C<sub>11</sub>H<sub>10</sub>Cl<sub>2</sub>CuIN<sub>2</sub>S<sub>2</sub>(010) slab (P-1), top layer HCl, then H
functional: r2SCAN+rVV10
E<sub>surf</sub>: 0.2 J/m^2

Sr2NF (Fd-3m), N on F's site
functional: DD-RSH-CAM
remark: further charges may be stable
ε(0/1−) − E<sub>v</sub>: 1.36 eV
E<sub>c</sub> − ε(0/1−): 1.93 eV
ε(1−/2−) − E<sub>v</sub>: 2.01 eV
E<sub>c</sub> − ε(1−/2−): 1.29 eV

Cu<sub>2</sub>BiLaO<sub>2</sub>Se<sub>2</sub> (P4mm), Zr incorporated on the La sublattice (ZrLa), in the growth environment that most promotes this defect
functional: r2SCAN with HSE06 band edges
charge-state +1 formation energy (E<sub>F</sub> at the VB maximum): 1.48 eV
charge-state 0 formation energy (E<sub>F</sub> at the VB maximum): 2.49 eV

4H-SiC (P63mc), B on C's site next to S on C's site
functional: hybrid DFT (HSE06)
ε(1+/0) − E<sub>v</sub>: 2.94 eV
E<sub>c</sub> − ε(1+/0): 0.20 eV
ε(0/1−) − E<sub>v</sub>: 3.06 eV
E<sub>c</sub> − ε(0/1−): 0.08 eV